DFT results

RPBE//rev-vdW-DF2 run on Rh(CH2CHCH2)3(ads) → Rh(CH2CHCH2)2(CH2CHCH)(ads) + H(ads) on Rh(111) at a NH precoverage of 3.8 nm⁻², 1.57 nm² cell (remark: the reactant is unbound in this method, so this means little) finished: energy barrier for the surface reaction from the adsorbed initial state = 1.08 eV
scalar-relativistic r2SCAN run on isolated neutral P–Cd atom pair, lowest electronic state found finished: energy separation of the two lowest-lying electronic configurations found at an internuclear distance of 0.3 Å = 0.96 eV, energy separation of the two lowest-lying electronic configurations found at an internuclear distance of 0.9 Å = 0.57 eV, energy separation of the two lowest-lying electronic configurations found at an internuclear distance of 1 Å = 0.13 eV, energy separation of the two lowest-lying electronic configurations found at an internuclear distance of 1.1 Å = 0.56 eV, energy separation of the two lowest-lying electronic configurations found at an internuclear distance of 1.2 Å = 0.86 eV, energy separation of the two lowest-lying electronic configurations found at an internuclear distance of 1.8 Å = 0.94 eV
DFT-r2SCAN run on baddeleyite-type hafnia, gold substitutional on hafnium, net spin 1 μB at charge 0 and 0 μB at charge -1 (remark: one charge is never the lowest (negative U); such energies were too low in their lab check) finished: Eem for electron capture at q = 0 (vertical, if radiative) = 2.88 eV
ωB97X-D3(BJ) run on gaseous IrBr(CO)3⁺, doublet, cation of: bromotricarbonyliridium finished: largest carbon–iridium–carbon bond angle = 174 deg
ωB97M-V//r2SCAN+rVV10 run on fluorinated α-Al2O3(0001), with 10.2 F per nm², reaction Al(C2H5)* + F* + Zn(C2H5)2(g) → Al(C2H5)2* + ZnF(C2H5)(g) at a top Al atom (originally bonded to 3 F and 3 O), in a rebuilt form of the surface, 1.37 nm² cell (remark: not checked against measurements; a state may be metastable; the starting site has a lower form; the surface has many rebuilt forms, and lower ones may exist) finished: reaction energy of ligand uptake = 1.71 eV
ωB97M-V/SMD//B3LYP-D4 run on reaction H2O2 + SiH(GeH3)2(SiH3) → H2O + SiH(GeH3)2(OSiH3) in aqueous solution, undissociated molecules at 1 mol/L in pure water, no explicit solvent (remark: checked against only a few measurements) finished: G(products) − G(reactants) at 25 °C = -481.2 kJ mol⁻¹, electronic energy difference ΔEel (products minus reactants) = -496.5 kJ mol⁻¹
RPBE on r2SCAN+rVV10 geometries run on single Ni adatom on freestanding single-layer h-BN with an N-centred tetravacancy (central N and its three neighbours removed) (remark: not checked against measurements; leaving the opening costs more) finished: through-plane migration barrier across the sheet from the landing site = 0.09 eV
PBE0-D3(BJ)//ωB97X-D3(BJ) run on gaseous Li(Me-amd), name: (N,N'-dimethylacetamidinato)lithium (remark: not checked against measurements) finished: vertical ionization energy = 6.66 eV, ionization energy (adiabatic) = 6.42 eV
r2SCAN on r2SCAN+rVV10 geometries run on clean amorphous InGaZnO4, surface O atom (bonded to Ga, and to Al of the adsorbate; 0.4 Å below the adsorbate-free surface's top heavy atom) beside the adsorbed product of the step AlMe2* → AlMe* + Me* (earlier: AlMe3 monomer dissociates at its bond to Me), coverage 0.86 per nm² (remark: one small patch, and a learned potential made the glass; the product may have lower forms) finished: Bader charge on O in the ground state = -1.46 e, final-state Bader charge of O, including the core-hole charge = -0.82 e
DFT-PBEsol run on lone Co ad-atom on Mo(100) (remark: functionals disagree on its spin) finished: adatom–Mo bond length (shortest) at the most stable site = 2.42 Å, adatom height at the lowest-energy site, relative to the outermost atom of the clean surface = 0.94 Å, net Bader charge at the lowest-energy adsorption site = -0.60 e, magnitude of the adatom's Hirshfeld magnetic moment (spin only) at the lowest-energy site = 0.00 μ_B
HSE06 on r2SCAN geometries run on amorphous indium-zinc oxide (1:5 In:Zn), H atom (of a hydroxyl; nearest O at 0.991 and 1.79 Å; its O has Zn at 2.01 Å (which has 4 O), Zn at 2.08 Å (5 O), In at 2.25 Å (5 O)) at interstitial H (charge +1; as a hydroxyl; nearest metals Zn at 2.4 Å, In at 2.8 Å, Zn at 2.8 Å, Zn at 2.8 Å and In at 2.9 Å) (remark: such values missed their lab check, which had only other elements; a learned potential made the glass; includes a lasting rearrangement of the glass) finished: ²H quadrupole coupling constant C_Q = 0.219 MHz, EFG asymmetry parameter η = 0.02
r2SCAN+rVV10 run on SiH(NMe2)3 adsorbed on amorphous SiO2 with 4.1 Si-CH3 per nm², coverage 0.69 per nm², intact (remark: one small patch, and a learned potential made the glass) finished: sum of the net atomic Bader charges over the adsorbate = 0.01 e, shift in the local vacuum level above the surface upon adsorption = 0.07 eV
rev-vdW-DF2 run on cyclo[CCCH(O)CHCH] adsorbed on Ru(10-11) (remark: this method missed its lab check) finished: formation energy relative to H2O(g), CH4(g) and H2(g) = 5.35 eV
DD-PBE0 on HSE06 geometries run on zincite (zinc(II) oxide), copper substitutional on zinc, charge +1, spin 1, about C1 symmetry, nucleus: O with 1 Cu at 1.89 Å and 3 Zn at 2.03 to 2.04 Å, 1.89 Å from the atom with the most spin, mean of 2 alike finished: isotropic part of the ¹⁷O hyperfine tensor = -23.3 MHz, electron–nuclear dipolar coupling constant T for ¹⁷O (A∥ = A_iso + 2T) = -19.8 MHz, nuclear quadrupole coupling constant of ¹⁷O = -5.10 MHz, Voronoi spin population of the atom = 0.263 electrons
LAK ΔSCF on r2SCAN geometries run on amorphous HfO2 MIM capacitor with W(110) electrodes, Hf atom (bonded to 5 O at 2.05 to 2.17 Å and 1 W at 3.32 Å; 2.7 Å into the amorphous HfO2 from the electrode's outer plane) in a stack (remark: atoms' shifts narrowly missed their lab check; one small model of the interface; the stack has a lower, rebuilt form; a final state screened by an electron from the metal, up to 1 eV under the poorly screened one; the oxide's binding energies are probably too high) finished: Hf 4f chemical shift with respect to HfF4 vapour (solid's binding energy from the Fermi level, vapour's from the vacuum level) = -8.97 eV
r2SCAN on PBEsol geometries run on palladium silicide in P-62m, hexagonal, anti-site disordering, long-range order parameter 0.50, where 1 is ordered and 0 random (remark: the lattice partly rebuilt itself on relaxing; a cell changed shape, which a film might not allow) finished: approximate percentage of the projected density of states at EF on Si atoms = 13 %, approximate percentage of the projected density of states at EF on Pd atoms = 87 %
DFT-r2SCAN run on Σ21 (111) twist grain boundary in diamond-cubic Si finished: r_min(Si–Si) = 2.28 Å
r2SCAN+rVV10 run on glassy ZrO2, reaction Zr-O + H2 → Zr-H + H-O of one molecule with one Zr-O bond, at one 2.12 Å bond picked as typical, with the attacked Zr bonded to 7 O, and the leaving O to 3 Zr at angles of 107° and 108° to the bond, with the molecule beside it, before it reacts (remark: a learned potential made the glass) finished: r(Zr_attacked–O_leaving) = 2.17 Å, d(Zr–H) between the attacked atom and the attacking atom from the molecule = 2.40 Å, attacking hydrogen–transferred hydrogen separation = 0.75 Å, separation between the departing oxygen and the hydrogen being transferred = 2.23 Å
PBEsol on r2SCAN+rVV10 geometries run on free-standing Hf0.5Zr0.5O2 slab (parent phase: polar orthorhombic Pca21, orientation: (100), cation layers: 6), polar axis c, Hf and Zr in alternate planes, at +3% biaxial strain, bare (remark: not checked against measurements) finished: energy of the equally strained parent crystal relative to the unstrained bulk monoclinic (P21/c) phase = 141.0 meV per cation
PBEsol on rescaled r2SCAN geometries run on TiSi2 in Fddd, free-standing 0.95 nm diameter [100] nanowire, with a the shortest axis and c the longest, 24 atoms per repeat, as Ti8Si16 (remark: partly reconstructed from the ideal cut; functionals differ widely on its moments; its moments gain little, and may vanish with more k-points) finished: maximum magnetic moment per atomic site = 0.00 μ_B
r2SCAN on HSE06 geometries run on sinoite (disilicon dinitride oxide), pair made of a hydrogen interstitial and a hydrogen interstitial, charge +1, spin 1/2, about C1 symmetry, nucleus: N with 3 Si at 1.72 to 1.73 Å, 2.46 Å from the atom with the most spin (remark: this charge is never the stable one) finished: ¹⁴N NQCC = -1.90 MHz, Voronoi spin population of the atom = 0.054 electrons
r2SCAN+rVV10//rev-vdW-DF2 run on reaction Al(CH3)2(Cp)* → Al(CH3)(Cp)* + CH3* on Al/Ir-terminated IrAl(110) (remark: the same calculation in rev-vdW-DF2 missed its lab check; close to its periodic image, so may depend on the cell's size) finished: energy barrier for the surface reaction from the adsorbed initial state = 0.25 eV, transition-state energy referenced to the vapour-phase reactant = -3.37 eV
r2SCAN+rVV10//rev-vdW-DF2 run on elementary step CHCCH* → CHC* + CH* on TiN(100) with mixed N/Ti termination (remark: not checked against measurements) finished: ΔE of reaction with adsorbates at infinite separation = 1.33 eV
r2SCAN+rVV10 run on Si0.5Ge0.5(100)-(2×1), with one H on each dimer atom, reaction Si-H* + SiMe3(NMe2) → Si-SiMe3* + HNMe2 (SiMe3(NMe2) = (dimethylamino)trimethylsilane), 1.22 nm² cell (remark: not checked against measurements; one random arrangement of the alloy) finished: reaction energy with the products still adsorbed, referenced to the separated reactants = -0.21 eV, net reaction energy with reactants and products at infinite separation = 0.09 eV, by-product desorption energy = 0.30 eV